1. bare monoclinic HfO2(-111), surface Hf atom (bonded to 6 O and H; 1.4 Å below the adsorbate-free surface's top heavy atom) beside intact adsorbed SiH3(NiPr2), coverage 0.76 per nm²: r2SCAN on r2SCAN+rVV10 geometries (remark: at best metastable, as a reacted form is lower) net Bader charge of the hafnium atom in the ground state 2.60 e, Bader charge on Hf in the core-hole state, including the charge of the hole 2.70 e